DFT results

monoclinic Ca4IrPt in C2/c by DFT (r2SCAN) -> interband ε2 (0.5 eV) 48, interband ε2 (0.75 eV) 33, interband ε2 (1 eV) 30, interband ε2 (1.25 eV) 23, interband ε2 (1.5 eV) 18, interband ε2 (2 eV) 12
triclinic KAgHgBr6 in P1 by r2SCAN+rVV10 -> calculated band gap 1.80 eV
monoclinic C14H15NO3 in P2_1 by r2SCAN+rVV10 -> energy above hull 213 meV/atom, cohesive energy 4.92 eV/atom, density 1.36 g/cm³
tetragonal Nb5Zn in P4/mmm by DFT (r2SCAN) -> interband ε2 (3 eV) 18, interband ε2 (5 eV) 15